First-principles data

Q: What does r2SCAN+U give for monoclinic K$_{2}$CrH$_{2}$F$_{8}$ (P2$_{1}$/c)?
A: The mean Bader atomic volume of potassium is 19.1 Å3, the mean Bader atomic volume of chromium is 6.3 Å3, the mean Bader atomic volume of hydrogen is 1.0 Å3 and the mean Bader atomic volume of fluorine is 16.0 Å3.

Task: estimate the r2SCAN result for double perovskite Sr$_{2}$InOsO$_{6}$.
Answer: mean Bader atomic volume of strontium 15.9 Å3, mean Bader atomic volume of indium 11.0 Å3, mean Bader atomic volume of osmium 10.6 Å3 and mean Bader atomic volume of oxygen 13.0 Å3

Task: estimate the r2SCAN result for hexagonal Eu$_{2}$IrGa$_{3}$ (P6$_{3}$/mmc).
Answer: mean Bader atomic volume of europium 19.1 Å3, mean Bader atomic volume of iridium 24.8 Å3 and mean Bader atomic volume of gallium 18.6 Å3

Q: What does r2SCAN give for rhombohedral BaSc$_{2}$Pt$_{9}$ (R-3m)?
A: The mean Bader atomic volume of barium is 21.3 Å3, the mean Bader atomic volume of scandium is 11.4 Å3 and the mean Bader atomic volume of platinum is 19.5 Å3.

Task: estimate the r2SCAN result for monoclinic Ba$_{3}$IrIn (P2$_{1}$/c).
Answer: mean Bader atomic volume of barium 35.7 Å3, mean Bader atomic volume of iridium 33.9 Å3 and mean Bader atomic volume of indium 55.9 Å3

Task: estimate the r2SCAN result for rhombohedral Na$_{3}$Ag$_{3}$CdCl$_{8}$ (R-3m).
Answer: mean Bader atomic volume of sodium 9.2 Å3, mean Bader atomic volume of silver 19.8 Å3, mean Bader atomic volume of cadmium 15.7 Å3 and mean Bader atomic volume of chlorine 30.0 Å3

Task: estimate the r2SCAN+rVV10 result for monoclinic Rb$_{3}$K$_{4}$AgCl$_{8}$ (C2/m).
Answer: mean Bader atomic volume of rubidium 27.4 Å3, mean Bader atomic volume of potassium 21.5 Å3, mean Bader atomic volume of silver 23.6 Å3 and mean Bader atomic volume of chlorine 37.1 Å3

Q: What does r2SCAN give for trigonal CaBiIrO$_{6}$ (P-31c)?
A: The mean Bader atomic volume of calcium is 11.3 Å3, the mean Bader atomic volume of bismuth is 17.0 Å3, the mean Bader atomic volume of iridium is 10.5 Å3 and the mean Bader atomic volume of oxygen is 13.4 Å3.

Q: What does r2SCAN+rVV10 give for hexagonal Y$_{3}$Sc$_{2}$Sb$_{3}$ (P6$_{3}$/mcm)?
A: The mean Bader atomic volume of yttrium is 19.4 Å3, the mean Bader atomic volume of scandium is 13.7 Å3 and the mean Bader atomic volume of antimony is 37.9 Å3.

Task: estimate the r2SCAN result for orthorhombic Rh$_{6}$Ga$_{5}$Si (Immm).
Answer: mean Bader atomic volume of rhodium 16.1 Å3, mean Bader atomic volume of gallium 10.9 Å3 and mean Bader atomic volume of silicon 10.3 Å3

Task: estimate the r2SCAN result for Ti2Nb4Al3C3 (C2/c).
Answer: mean Bader atomic volume of titanium 9.9 Å3, mean Bader atomic volume of niobium 14.8 Å3, mean Bader atomic volume of aluminum 19.3 Å3 and mean Bader atomic volume of carbon 11.5 Å3

Q: What does r2SCAN+rVV10 give for monoclinic TlHfH$_{2}$Cl$_{8}$ (C2/m)?
A: The mean Bader atomic volume of thallium is 23.7 Å3, the mean Bader atomic volume of hafnium is 11.4 Å3, the mean Bader atomic volume of hydrogen is 3.3 Å3 and the mean Bader atomic volume of chlorine is 31.4 Å3.

Task: estimate the r2SCAN+rVV10 result for monoclinic CsK$_{2}$CeBr$_{8}$ (P2/m).
Answer: mean Bader atomic volume of cesium 39.0 Å3, mean Bader atomic volume of potassium 21.3 Å3, mean Bader atomic volume of cerium 18.7 Å3 and mean Bader atomic volume of bromine 38.6 Å3

Task: estimate the r2SCAN result for monoclinic NaSnVO$_{5}$ (C2/c).
Answer: mean Bader atomic volume of sodium 8.9 Å3, mean Bader atomic volume of tin 9.8 Å3, mean Bader atomic volume of vanadium 7.5 Å3 and mean Bader atomic volume of oxygen 15.8 Å3

Q: What does r2SCAN+U+rVV10 give for K3Cu2PuCl9 (C2/m)?
A: The mean Bader atomic volume of potassium is 22.8 Å3, the mean Bader atomic volume of copper is 11.8 Å3, the mean Bader atomic volume of plutonium is 18.7 Å3 and the mean Bader atomic volume of chlorine is 30.7 Å3.

Task: estimate the r2SCAN result for hexagonal Sc$_{6}$FeS$_{2}$ (P-62m).
Answer: mean Bader atomic volume of scandium 13.7 Å3, mean Bader atomic volume of iron 33.4 Å3 and mean Bader atomic volume of sulfur 26.2 Å3

Task: estimate the r2SCAN result for tetragonal CaLa$_{2}$S$_{2}$F$_{4}$ (I4/mmm).
Answer: mean Bader atomic volume of calcium 11.6 Å3, mean Bader atomic volume of lanthanum 18.7 Å3, mean Bader atomic volume of sulfur 25.9 Å3 and mean Bader atomic volume of fluorine 13.6 Å3

Q: What does r2SCAN give for cubic Mg$_{2}$Zn$_{11}$ (Pm-3)?
A: The mean Bader atomic volume of magnesium is 6.5 Å3 and the mean Bader atomic volume of zinc is 16.8 Å3.

Q: What does r2SCAN+rVV10 give for monoclinic C$_{12}$H$_{12}$Br$_{4}$N$_{2}$O$_{4}$ (C2/c)?
A: The mean Bader atomic volume of carbon is 7.6 Å3, the mean Bader atomic volume of hydrogen is 6.0 Å3, the mean Bader atomic volume of oxygen is 15.8 Å3, the mean Bader atomic volume of nitrogen is 10.9 Å3 and the mean Bader atomic volume of bromine is 33.9 Å3.

Q: What does r2SCAN give for monoclinic Ti$_{2}$GaAl$_{6}$ (C2/m)?
A: The mean Bader atomic volume of titanium is 12.0 Å3, the mean Bader atomic volume of gallium is 19.4 Å3 and the mean Bader atomic volume of aluminum is 16.5 Å3.

Task: estimate the r2SCAN+U+rVV10 result for monoclinic Cs$_{2}$InTiI$_{6}$ (C2/m).
Answer: mean Bader atomic volume of cesium 43.0 Å3, mean Bader atomic volume of indium 27.7 Å3, mean Bader atomic volume of titanium 11.8 Å3 and mean Bader atomic volume of iodine 51.6 Å3

Task: estimate the r2SCAN+rVV10 result for triclinic C$_{13}$H$_{19}$NO$_{3}$ (P-1).
Answer: mean Bader atomic volume of carbon 8.7 Å3, mean Bader atomic volume of hydrogen 5.7 Å3, mean Bader atomic volume of oxygen 15.7 Å3 and mean Bader atomic volume of nitrogen 12.8 Å3

Q: What does r2SCAN give for monoclinic K$_{3}$Ca$_{2}$TcO$_{6}$ (C2/m)?
A: The mean Bader atomic volume of potassium is 17.8 Å3, the mean Bader atomic volume of calcium is 11.8 Å3, the mean Bader atomic volume of technetium is 10.2 Å3 and the mean Bader atomic volume of oxygen is 14.8 Å3.

Task: estimate the r2SCAN result for tetragonal TaPd$_{14}$Cu (P4/mmm).
Answer: mean Bader atomic volume of tantalum 12.4 Å3, mean Bader atomic volume of palladium 15.3 Å3 and mean Bader atomic volume of copper 11.3 Å3